r2SCAN meta-GGA run on indium gallium oxide (amorphous, 1 In per 5 Ga), O atom (bonded to 3 Ga; 2.87 Å from the defect) at an O vacancy (charge +2; the missing O was bonded to 3 Ga; nearest metals Ga at 2.2 Å, Ga at 2.6 Å, Ga at 2.9 Å, Ga at 3.1 Å and Ga at 3.1 Å) (remark: such values missed their lab check; a learned potential made the glass) finished: C_Q (e²qQ/h) of ¹⁷O = 4.94 MHz, quadrupolar asymmetry parameter η_Q = 0.29
LAK on r2SCAN geometries run on a-InGaZnO (In:Ga:Zn = 2:1:3), O atom (bonded to 2 In and 2 Zn; 3.79 Å from the defect) at an O vacancy holding one H (charge +1; as H on metal; the missing O was bonded to 3 In and 1 Zn; nearest metals In at 2.0 Å, Zn at 2.3 Å, In at 2.4 Å, In at 2.5 Å and Zn at 2.8 Å) (remark: such values missed their lab check; a learned potential made the glass) finished: C_Q (e²qQ/h) of ¹⁷O = 3.04 MHz
LAK on r2SCAN geometries run on gallium zinc oxide (amorphous, 1 Ga per 1 Zn), O atom (bonded to 2 Ga and 1 Zn; 2.69 Å from the defect) at an O vacancy holding one H (charge +1; as H on metal; the missing O was bonded to 3 Ga; nearest metals Ga at 1.9 Å, Ga at 2.4 Å, Ga at 2.8 Å, Zn at 2.9 Å and Zn at 3.4 Å) (remark: such values missed their lab check; a learned potential made the glass) finished: C_Q (e²qQ/h) of ¹⁷O = 6.15 MHz
r2SCAN meta-GGA run on a-InGaZnO (In:Ga:Zn = 4:1:1), O atom (bonded to 2 In and 1 Ga; 2.86 Å from the defect) at an O vacancy (charge +2; the missing O was bonded to 3 In; nearest metals In at 2.3 Å, In at 2.4 Å, In at 2.8 Å, In at 3.6 Å and In at 3.6 Å) (remark: such values missed their lab check; a learned potential made the glass; includes a lasting rearrangement of the glass) finished: C_Q (e²qQ/h) of ¹⁷O = 5.81 MHz, quadrupolar asymmetry parameter η_Q = 0.24
HSE06 on r2SCAN geometries run on a-InGaZnO (In:Ga:Zn = 1:4:1), O atom (bonded to 2 Ga and 1 Zn; 3.91 Å from the defect) at an O vacancy holding one H (charge +1; as H on metal; the missing O was bonded to 2 Ga and 1 Zn; nearest metals Ga at 1.9 Å, Ga at 1.9 Å, Zn at 2.3 Å, Zn at 3.6 Å and Zn at 3.7 Å) (remark: such values missed their lab check; a learned potential made the glass) finished: C_Q (e²qQ/h) of ¹⁷O = 5.99 MHz
r2SCAN meta-GGA run on amorphous Ga2O3 (a-Ga2O3), O atom (neighbours Ga at 1.81 Å (which has 4 O), Ga at 1.92 Å (5 O), Ga at 2.09 Å (4 O); 2.53 Å from the defect) at an O vacancy with one H 3.0 Å away (charge -1; as H on metal; the missing O was bonded to 3 Ga; the metals nearest to the vacant site are Ga at 1.0 Å, Ga at 1.8 Å, Ga at 2.5 Å, Ga at 3.0 Å and Ga at 3.2 Å) (remark: such values missed their lab check; a learned potential made the glass; metals trap two of the electrons; includes a lasting rearrangement of the glass) finished: C_Q (e²qQ/h) of ¹⁷O = -4.23 MHz, quadrupolar asymmetry parameter η_Q = 0.68
r2SCAN meta-GGA run on indium gallium oxide (amorphous, 1 In per 1 Ga), O atom (bonded to 3 In and 1 Ga; 3.45 Å from the defect) at an O vacancy (charge +2; the missing O was bonded to 2 In and 1 Ga; nearest metals In at 1.9 Å, In at 2.3 Å, Ga at 2.6 Å, Ga at 3.1 Å and In at 3.2 Å) (remark: such values missed their lab check; a learned potential made the glass) finished: C_Q (e²qQ/h) of ¹⁷O = -2.64 MHz, quadrupolar asymmetry parameter η_Q = 0.32
HSE06 on r2SCAN geometries run on a-InGaZnO (In:Ga:Zn = 5:1:3), O atom (bonded to 4 In at 2.11 to 2.28 Å), quenched sample no. 5, free of defects (remark: such values missed their lab check; a learned potential made the glass) finished: C_Q (e²qQ/h) of ¹⁷O = 2.05 MHz